Cs3As2Cl9 (P-3m1), mobile holes (h⁺)
functional: HSE06+SOC
Seebeck coefficient at 600 K and a carrier concentration of 1e+18 cm⁻³: 600 uV/K
Seebeck coefficient at 600 K and a carrier concentration of 1e+19 cm⁻³: 402 uV/K
Seebeck coefficient at 600 K and a carrier concentration of 1e+20 cm⁻³: 210 uV/K
Seebeck coefficient at 600 K and a carrier concentration of 1e+21 cm⁻³: 56 uV/K

Ba2TmNbO6 (Fm-3m)
functional: r²SCAN
formation energy: -3.44 eV atom⁻¹

AlSiCN (P3m1)
functional: r²SCAN
C11: 469 GPa
C12: 120 GPa
C13: 80.5 GPa
C33: 458 GPa
C44: 127 GPa
C14: -7.1 GPa

YCuS2 (Pnma)
functional: r²SCAN
√⟨u_a²⟩ of S at 298 K: 0.095 Å
square root of the b-axis mean-square displacement of S at 298 K: 0.093 Å
u_rms of S along c at 298 K: 0.094 Å

BiCO3 (R-3m)
functional: r2SCAN and r2SCAN+rVV10
static dielectric constant: 52.9

Ba3MgTa2O9 (P-3m1), electrons
functional: r2SCAN+SOC
Seebeck coefficient at 600 K and a carrier concentration of 1e+18 cm⁻³: -623 uV/K
Seebeck coefficient at 600 K and a carrier concentration of 1e+19 cm⁻³: -427 uV/K
Seebeck coefficient at 600 K and a carrier concentration of 1e+20 cm⁻³: -250 uV/K
Seebeck coefficient at 600 K and a carrier concentration of 1e+21 cm⁻³: -127 uV/K

BiSbS3 (Pnma)
functional: r2SCAN+rVV10
energy above the hull (EAH): 25 meV atom⁻¹
E_coh: 3.28 eV atom⁻¹
mass per unit volume: 5.33 g cm⁻³
spin-orbit-corrected formation energy per atom: -0.292 eV atom⁻¹

BaSe3 (Pc), at 300 K
functional: r2SCAN+rVV10
third- to second-order force ratio F3/F2 in percent at classical thermal displacements: 24
% of heat-carrying phonon scattering from 4ph processes: 15
wave-like tunneling share of κL in percent: 25

HgZn2Se3 (Cc), mobile holes (h⁺)
functional: HSE06+SOC
largest ratio of power factor to scattering time at 300 K with a thermopower of at least 100 μV/K in magnitude: 6.5 ×10¹⁰ W/(m K² s)
largest ratio of power factor to scattering time at 600 K with a thermopower of at least 100 μV/K in magnitude: 22 ×10¹⁰ W/(m K² s)

InTaF6 (Fm-3m)
functional: r²SCAN
remark: has imaginary modes; without LO-TO splitting
highest phonon wavenumber at q = 0 (without LO–TO splitting): 686 cm-1

gamma-AgI, conduction electrons
functional: r2SCAN+SOC
Seebeck coefficient at 900 K and a carrier concentration of 1e+18 cm⁻³: -436 uV/K
Seebeck coefficient at 900 K and a carrier concentration of 1e+19 cm⁻³: -244 uV/K
Seebeck coefficient at 900 K and a carrier concentration of 1e+20 cm⁻³: -92 uV/K

SrAs (P-62m)
functional: r2SCAN+rVV10
percent change in lattice parameter a per 1% change in volume: 0.32
percent c-axis strain at 1% volumetric strain: 0.36